reaction AlH2(hfac)* → AlH(hfac)* + H* on Ru(0001), hfac: hexafluoroacetylacetonate / harmonic transition-state theory on optB88-vdW//rev-vdW-DF2 (remark: the same calculation in rev-vdW-DF2 missed its lab check on barriers) / decadic logarithm of the forward rate coefficient in s⁻¹ at 200 °C: 12.8 / decadic logarithm of the forward rate coefficient in s⁻¹ at 300 °C: 12.8 / decadic logarithm of the forward rate coefficient in s⁻¹ at 400 °C: 12.8 / log10 of the reverse reaction rate per site in s⁻¹ at unit coverages and 300 °C: 11.7 / log10 of the fraction of gas-phase collisions with the surface that lead to reaction at 300 °C: 0.0
reaction Mo(N(CH3)2)3* → Mo(N(CH3)2)2* + N(CH3)2* on Mo(110) / harmonic transition-state theory on r2SCAN+rVV10//rev-vdW-DF2 (remark: the same calculation in rev-vdW-DF2 missed its lab check on barriers) / decadic logarithm of the forward rate coefficient in s⁻¹ at 200 °C: 7.3 / decadic logarithm of the forward rate coefficient in s⁻¹ at 300 °C: 8.3 / decadic logarithm of the forward rate coefficient in s⁻¹ at 400 °C: 9.0 / log10 of the reverse reaction rate per site in s⁻¹ at unit coverages and 300 °C: 0.5
the reaction Rh(acac)(CO)2* + H* → Rh(CO)2* + Hacac* on Rh(111) precovered with 5.1 H per nm², 1.57 nm² cell, Hacac: acetylacetone (enol), acac: acetylacetonate / harmonic transition-state theory on r2SCAN+rVV10//rev-vdW-DF2 (remark: the same calculation in rev-vdW-DF2 missed its lab check on clean surfaces' barriers; the barrier may be too low, as DFT didn't follow the whole path; DFT didn't follow the whole path; the slab's lower magnetic state isn't used; may be too fast, as any rise to the separated fragments isn't counted) / log10 of the forward rate coefficient in s⁻¹ per surface site at 200 °C, for unit coverages of the reactants: -3.1 / log10 of the forward rate coefficient in s⁻¹ per surface site at 300 °C, for unit coverages of the reactants: -0.3 / log10 of the forward rate coefficient in s⁻¹ per surface site at 400 °C, for unit coverages of the reactants: 1.7
reaction Ti(NH2)(Cp)* → Ti(Cp)* + NH2* on N/Ti-terminated TiN(100) / harmonic transition-state theory on optB88-vdW//rev-vdW-DF2 (remark: the same calculation in rev-vdW-DF2 missed its lab check on barriers) / decadic logarithm of the forward rate coefficient in s⁻¹ at 200 °C: -6.1 / decadic logarithm of the forward rate coefficient in s⁻¹ at 300 °C: -2.7 / decadic logarithm of the forward rate coefficient in s⁻¹ at 400 °C: -0.3 / log10 of the reverse reaction rate per site in s⁻¹ at unit coverages and 300 °C: 10.6